DFT results

Within optB88-vdW//rev-vdW-DF2, the PtF6* + Zn* → PtF5* + ZnF* step on the (111) surface of Pt (remark: the same calculation in rev-vdW-DF2 missed its lab check; a lower minimum lies just before the saddle; no saddle was found on the path; the top lies below the separated reactants or products) is found to have a maximum energy along the proposed reaction path, relative to the separately adsorbed reactants of -0.30 eV.
Within r²SCAN+rVV10//rev-vdW-DF2, the reaction SiI* + H* → HI* + Si* on Mo/Si-terminated tetragonal MoSi2(110) (remark: the same calculation in rev-vdW-DF2 missed its lab check; no saddle was found on the path) is found to have a maximum energy along the proposed reaction path, relative to the separately adsorbed reactants of 1.62 eV.
Within optB88-vdW//rev-vdW-DF2, the Langmuir–Hinshelwood step Al(CH3)3* + RuF5* → Al(CH3)3F* + RuF4* on Ru(0001) (remark: the same calculation in rev-vdW-DF2 missed its lab check; a lower path, on which other bonds change too, may exist; the barrier may be far too high, as the top wasn't joined to the reactant; no saddle, as the path falls straight to the products; further bonds break past the saddle) is found to have a maximum energy along the proposed reaction path, relative to the separately adsorbed reactants of 0.35 eV.
Within r²SCAN+rVV10//rev-vdW-DF2, the reaction MoO2(acac)2* + O* → MoO2(CH3C(O)CHC(CH2)O)(acac)* + OH* on Mo(321) precovered with 7.8 O per nm² (1.67 nm² cell, acac: acetylacetonate) (remark: the same calculation in rev-vdW-DF2 missed its lab check on clean surfaces' barriers; the layer rearranges into a higher form than its reference, and a lower one may exist; no saddle, and the path may rise further) is found to have a maximum energy along the proposed reaction path, relative to the separately adsorbed reactants of 1.44 eV.